r2SCAN ΔSCF on r2SCAN+rVV10 geometries run on bare monoclinic HfO2(-111), surface Hf atom (bonded to 6 O, and to Br of the adsorbate; 1.3 Å below the adsorbate-free surface's top heavy atom) beside reacted HBr (split into Br (on Hf) and H (on O)), coverage 0.76 per nm² (remark: its lab check passed, but had no case like this; other products may be lower; less sure for a transition metal in a compound) finished: binding energy offset of the hafnium 4f7/2 photoemission peak from the substrate's own peak = 0.08 eV, Hf 4f7/2 BE shift from the substrate line (initial-state part only) = 0.07 eV, relaxation contribution to the Hf 4f7/2 chemical shift with respect to the substrate peak = 0.01 eV
DFT (PBEsol) run on wurtzite-structure Al0.75Sc0.25N with 2.08% of its cation sites occupied by Lu, zero stress, single Al35Sc12LuN48 SQS, monodomain state (remark: the same calculation in r2SCAN+rVV10 missed its lab check) finished: piezoelectric strain coefficient d33 = 18.7 pm/V, piezoelectric strain coefficient d31 = -7.0 pm/V, piezoelectric strain coefficient d15 = -3.0 pm/V, effective thin-film piezoelectric constant d33,f, clamped in plane, along c = 10.66 pm/V
LAK on r2SCAN geometries run on ZnO (P63mc) with H on 2.78% of the O sites (1.2×10²¹ cm⁻³), periodic array of neutral dopants, at the undoped r2SCAN lattice, site symmetry 3m, no spin-orbit coupling (remark: not checked against measurements; another form is close in energy, and other methods may prefer it) finished: Fermi energy measured from the bottom of the conduction band for rigid filling of the undoped host bands with as many electrons = 1.181 eV, g(EF) of the undoped host in the rigid-band model at equal electron concentration = 2e+21 per eV per cm³
HSE06 on r2SCAN geometries run on amorphous InGaO_x (In/Ga = 3/1), In atom (bonded to 5 O at 2.06 to 2.21 Å), pristine, quenched model 1 (remark: such values missed their lab check, which had only other elements; a learned potential made the glass) finished: ¹¹⁵In quadrupolar coupling constant C_Q = -235 MHz
a mean-field microkinetic model on r2SCAN+rVV10//rev-vdW-DF2 (worse than guessing on published processes) run on thermal ALD of TiSi2 on Si-terminated C54-TiSi2(111) using a TiCl4/SiH4/H2 pulse sequence, doses: 10 Pa for 2 s then 100 Pa for 10 s then 100 Pa for 10 s, with 5 s purges (remark: this model missed its lab check; some by-products' volatility is assumed; saturation is unsure, as dense layers rebuild the surface) finished: minimum temperature of the ALD window, scanned from 50 to 400 °C = 275 °C, upper temperature limit of the ALD window (scanned from 50 to 400 °C) = 400 °C
r2SCAN on r2SCAN+rVV10 geometries run on non-crystalline Al2O3 carrying 7.2 OH per nm² of surface, reacted HCHO (turned into CH3O2 (with OH from the slab, on Al)), coverage 0.90 × 10¹⁴ cm⁻² (remark: one small patch, and a learned potential made the glass; the surface is metastable, as it has a lower form; other products may be lower) finished: vacuum-level shift upon adsorption (vs. the adsorbate-free surface) = -0.21 eV
CCSD(T)//PBE0-D3(BJ) run on gas-phase reaction ZrEt(NMe2)3 → ZrEt(NMe2)2 + NMe2 (remark: not checked against measurements) finished: bond dissociation energy at 298 K (as an enthalpy) = 385.5 kJ mol⁻¹
r2SCAN-D4//ωB97X-D3(BJ) run on gas-phase reaction e + IrCl3Br → IrCl2Br + Cl⁺ + 2e (remark: not checked against measurements; a ground state's spin is unsure) finished: Eth (thermochemical, 0 K) = 15.62 eV
CCSD(T)//ωB97X-D3(BJ) run on gas-phase ZnFBr fragmenting into ZnBr and atomic fluorine (remark: not checked against measurements) finished: ΔE_diss(0 K) = 5.25 eV
scalar-relativistic Hartree-Fock run on two-atom system of uncharged K and Tc in free space, state: lowest found, energy reference: free atoms (remark: not checked against measurements) finished: V(r = 1.2 Å) = 57.47 eV, V(r = 1.3 Å) = 40.22 eV, V(r = 1.4 Å) = 28.41 eV, V(r = 1.5 Å) = 20.22 eV, V(r = 1.6 Å) = 14.57 eV, V(r = 1.8 Å) = 8.163 eV
a collision-limit estimate on r2SCAN-D4//PBE0-D3(BJ) run on gas-phase reaction WF3(OH)3 → WF3(OH)2 + OH (remark: not checked against measurements) finished: upper-bound log10 k(p→∞) at 200 °C, with k in s⁻¹ = -23.7, upper-bound log10 k(p→∞) at 300 °C, with k in s⁻¹ = -16.3, upper-bound log10 k(p→∞) at 400 °C, with k in s⁻¹ = -11.2
BEEF-vdW on rescaled rev-vdW-DF2 geometries run on inward diffusion of B at the Ru/Si-terminated CsCl-type RuSi(110) surface, 1.4 B atoms/nm², from its most stable site up to 2.15 Å deep to that 2.15 to 4.3 Å deep (remark: not checked against measurements; a host atom moved far off its site) finished: zero-point-exclusive overall barrier height = 2.77 eV
rev-vdW-DF2 run on Mg on W's site in free-standing monolayer 2H-WSe2 (remark: such values missed their lab check) finished: E(-1/-2) - E_VBM = 1.74 eV, E_CBM - E(-1/-2) = -0.14 eV, (-1/-2) transition level referenced to vacuum = -3.58 eV
r2SCAN+rVV10 run on Hf(NEtMe)4 adsorbed on amorphous SiO2 with 4.1 OH per nm², 0.69 intact molecules per nm² (remark: one small patch, and a learned potential made the glass; the surface is metastable, as it has a lower form; at best metastable, as a reacted form is lower in r2SCAN+rVV10) finished: net charge of the adsorbed species by Bader partitioning = 0.07 e, ΔE_vac on adsorption = -0.63 eV
r2SCAN meta-GGA run on LaNiGa (P2_1/c), r2SCAN-relaxed structure, a < b < c finished: ⟨vF⟩ = 3.02 ×10⁵ m/s
r2SCAN meta-GGA run on TiAlN2 (I4_1/amd), fluorine trapped by the titanium vacancy, F next to 2 Ti and 5 N and 1 Al, one Al atom moved from its own site to a site of Ti finished: nearest F–Ti separation = 2.05 Å, nearest F–N separation = 2.10 Å, nearest F–Al separation = 2.49 Å, F–vacancy distance (vacancy on the nearest ideal Al site) = 0.69 Å
ωB97M-V//ωB97X-D3(BJ) run on dissociation of gaseous MoO2Br2⁺ into MoO2Br and Br⁺ (remark: not checked against measurements) finished: ΔE of dissociation at 0 K = 4.13 eV
r2SCAN+rVV10 run on a single Cu adatom on Ru(0001) with a quarter monolayer of S (remark: not checked against measurements; the added element's arrangement is assumed) finished: minimum activation energy for surface diffusion by hopping = 0.235 eV
CCSD(T)//ωB97X-D3(BJ) run on gaseous Ga(OEt)2, name: diethoxogallium (remark: not checked against measurements) finished: IP_vert = 8.05 eV, adiabatic ionization potential = 6.97 eV, EA_vert = 1.66 eV, adiabatic electron affinity (AEA) = 2.31 eV, vertical detachment energy of the anion = 2.80 eV
DD-RSH-CAM run on CaF2 (Fm-3m), O on F's site (remark: a further charge may be stable; this method missed its lab check) finished: q_min (lowest stable charge state) = -1 e
r2SCAN+rVV10 run on wurtzite Al0.75Sc0.25N with 18.8% Mg on the cation sublattice compensated by V_N on 6.25% of N sites, σ = 0, single SQS configuration, Al27Sc12Mg9N45 (remark: not checked against measurements) finished: unit-cell dimension a = 3.346 Å, c = 4.755 Å
transition-state theory on r2SCAN+rVV10 run on clean W(110) surface, bis(cyclopentadienyl)dimethylhafnium adsorbed on a full inhibitor layer of butylphosphonic acid (bound by BuPO3H2 → PC4H10O3* + ½ H2; 5.4 per nm²), less one molecule per cell,, surface cell area 1.48 nm², p = 10 Pa (remark: not checked against measurements; its electronic state is in doubt; the reference layer relaxed to a lower form; with estimated vibrations) finished: log10(equilibrium coverage) of the molecularly adsorbed species at 250 °C, as a fraction of sites and with reactions neglected = -9.6
binary-encounter-Bethe (BEB) theory on Hartree-Fock orbitals with an ωB97M-V threshold run on gaseous PCl2(SH), name: dichloro(sulfanyl)phosphine (remark: not checked against measurements) finished: total ionization cross section at an incident electron energy of 10 eV = 0.0288 Å², total ionization cross section at an incident electron energy of 12 eV = 0.505 Å², total ionization cross section at an incident electron energy of 15 eV = 1.94 Å², total ionization cross section at an incident electron energy of 20 eV = 5.12 Å², total ionization cross section at an incident electron energy of 30 eV = 9.33 Å², total ionization cross section at an incident electron energy of 50 eV = 12.5 Å²
r2SCAN+rVV10 run on otherwise clean Si(001)-2×1, reaction OH* → O* + H* (decomposition of an adsorbed fragment; the group's H moves to a surface Si atom that is two bonds from its site, and its O atom bonds to a surface Si atom that is bonded to its site) at the two atoms of one dimer (Si-OH and Si-H), 2.36 nm² cell (remark: this method missed its lab check on barriers; a spin crossing wasn't calculated; its electronic state is in doubt) finished: forward barrier from the beginning of the reaction path = 1.68 eV, reverse barrier = 1.75 eV
rev-vdW-DF2 run on N/ZrN(100) (single adatom, bare surface) (remark: the same calculation in r2SCAN+rVV10 missed its lab check on barriers; the program warned about an electronic state) finished: minimum activation energy for surface diffusion by hopping = 0.460 eV
PBE0-D3(BJ)//ωB97X-D3(BJ) run on gas-phase dissociative electron attachment e⁻ + AlMe3(NCMe) → AlMe3⁻ + MeCN, NCMe: acetonitrile (remark: not checked against measurements) finished: Eth (thermochemical, 0 K) = 0.74 eV
RPBE//r2SCAN+rVV10 run on H-adsorbed Pt(111) (θ = 15.0 H/nm², initially adsorbate-free surface), reaction H(g) → H(surface), A = 0.80 nm² per surface cell (remark: r2SCAN+rVV10 missed its lab check; a rebuilt layer, which a real surface needn't reach; r2SCAN+rVV10's magnetism here may be an artefact) finished: average ΔE of reaction over the coverage range from zero to the present coverage = -2.55 eV
transition-state theory on ωB97M-V//r2SCAN+rVV10 run on amorphous Si3N4 film surface with NH2 and NH site densities of 4.3 and 4.3 nm⁻², respectively, reaction N-H* + Ru(EtCp)(NC4H4) → N-Ru(NC4H4)* + EtCpH (Ru(EtCp)(NC4H4) = (ethylcyclopentadienyl)(pyrrolyl)ruthenium), surface cell area 1.16 nm², p = 10 Pa (remark: r2SCAN+rVV10 missed its lab check on sticking probabilities; a structure isn't fully relaxed; its edge-sharing tetrahedra may be unusually reactive; one patch of a glass that a learned potential made; the product can fall back, so it assumes a further step that takes 1 s; the slab has a lower form; with estimated vibrations) finished: log10(net TOF / s⁻¹) at 150 °C, without competing reactions = -29.0, log10(net TOF / s⁻¹) at 250 °C, without competing reactions = -25.7, log10(net TOF / s⁻¹) at 350 °C, without competing reactions = -21.3, log10(net TOF / s⁻¹) at 450 °C, without competing reactions = -18.1
DFT-LDA run on tetragonal (P42/nmc) Hf0.5Zr0.5O2 with Al on 6.25% of the cation sites, Ge on 3.12% of the cation sites and compensating vacancies on 1.56% of the O sites, stress-free, one quasi-random Zr15Hf14Al2GeO63 cell (remark: not checked against measurements; the tetragonal cell is distorted, and is tetragonal only on average) finished: ⟨ε∞⟩ = 5.17
LAK on r2SCAN geometries run on amorphous InGaZnO4 of low density (5.24 g/cm³), Ga atom (neighbours O at 1.84, 1.85 and 1.85 Å; nearest metal Ga at 2.77 Å; 1.82 Å from the defect) at an O vacancy (charge +1; the missing O was bonded to 2 Ga and 1 Zn; nearest metals Ga at 1.6 Å, Ga at 1.8 Å, Zn at 2.0 Å, Zn at 3.1 Å and Ga at 3.7 Å) (remark: not checked against measurements; a learned potential made the glass; the isotropic part lacks core polarization; this form is never the stable one in HSE06) finished: A_iso(⁶⁹Ga) = 572 MHz, ⁶⁹Ga hyperfine tensor eigenvalue closest to zero = 516 MHz, intermediate-magnitude principal component of the gallium-69 hyperfine interaction = 519 MHz, largest-magnitude ⁶⁹Ga A-tensor principal component = 680 MHz
scalar-relativistic CCSD(T) run on an isolated pair of neutral La and Hg atoms, lowest electronic state found, relative to the separate atoms (remark: not checked against measurements) finished: V(r = 1.6 Å) = 31.95 eV, V(r = 1.8 Å) = 15.60 eV, V(r = 2 Å) = 7.700 eV, V(r = 2.2 Å) = 3.715 eV, V(r = 2.4 Å) = 1.677 eV, V(r = 2.6 Å) = 0.671 eV
scalar-relativistic CCSD(T) run on two-atom system of uncharged He and Bi in free space, state: lowest found, energy reference: free atoms (remark: not checked against measurements; lacks spin-orbit coupling, which matters here) finished: V(r = 2 Å) = 1.586 eV, V(r = 2.2 Å) = 0.906 eV, V(r = 2.4 Å) = 0.514 eV, V(r = 2.6 Å) = 0.289 eV, V(r = 2.8 Å) = 0.160 eV, V(r = 3 Å) = 0.087 eV